trigonal CuNiSn$_2$ (P$\bar{3}$m1, trigonal) | PET-OMat-S (machine-learned potential) | formation enthalpy -0.14 eV/atom
hexagonal Sc$_2$AlSb$_3$ (P$\bar{6}$m2, hexagonal) | PBE+rVV10L (remark: doubtful: it includes the strain energy of another functional's geometry) | formation enthalpy -0.50 eV/atom
η-carbide Mo$_4$Co$_2$C | GGA-PBE | formation enthalpy -0.08 eV/atom
ferroelectric lithium metaniobate (R3c, rhombohedral) | WC (remark: doubtful: it includes the strain energy of another functional's geometry) | formation enthalpy -2.65 eV/atom [measured: formation enthalpy -1338 kJ/mol]
tetragonal WRe$_2$O$_9$ (P4/mmm, tetragonal) | GGA-PBE | formation enthalpy -1.89 eV/atom
monoclinic NiAgCu$_4$ (Pm, monoclinic) | GGA-PBE | formation enthalpy 0.10 eV/atom
rhombohedral zinc tin trioxide (R3c, rhombohedral) | SCAN (remark: doubtful: it includes the strain energy of another functional's geometry) | formation enthalpy -1.74 eV/atom
rhombohedral ordered Ge$_{0.6}$Si$_{0.4}$ (R3m, rhombohedral) | MACE-MPA-0 (machine-learned potential) | formation enthalpy 0.02 eV/atom
WMoTe4 (P-3m1) | DFT-LDA (remark: doubtful: it includes the strain energy of another functional's geometry) | formation enthalpy -0.19 eV/atom
rhombohedral TaCrC$_2$ (R$\bar{3}$m, rhombohedral) | GGA-PBE (remark: doubtful: it includes the strain energy of another functional's geometry) | formation enthalpy -0.19 eV/atom
HfZrO4 (C2/m) | MACE-MPA-0+D3(BJ) (machine-learned potential) | formation enthalpy -3.64 eV/atom
trigonal SrHfCO (P3m1, trigonal) | MACE-MPA-0 (machine-learned potential) | formation enthalpy -1.51 eV/atom
rhombohedral Ru$_6$GeAs (R$\bar{3}$m, rhombohedral) | PET-OMat-S (machine-learned potential) | formation enthalpy 0.19 eV/atom
trigonal Sn$_6$S$_5$Se (P$\bar{3}$m1, trigonal) | MACE-MPA-0 (machine-learned potential) | formation enthalpy -0.41 eV/atom
rhombohedral ordered Ge$_{1.5}$Si$_{1.5}$N$_4$ (R3, rhombohedral) | PBE+D3(BJ) (remark: doubtful: it includes the strain energy of another functional's geometry) | formation enthalpy -0.57 eV/atom
rhombohedral ordered Hg$_{0.75}$Zn$_{0.25}$Se$_{0.25}$Te$_{0.75}$ (R3m, rhombohedral) | GGA-PBE | formation enthalpy -0.25 eV/atom